When La₃RuGa₂Zn₃ (space group #189) is calculated with r²SCAN+SOC, the density of states within about 0.2 eV of the Fermi level is 0.824 states/eV per atom.
When IrGa₂Al₆ (space group #189) is calculated with DFT-LDA, the density of states within about 0.2 eV of the Fermi level is 0.297 states/eV per atom.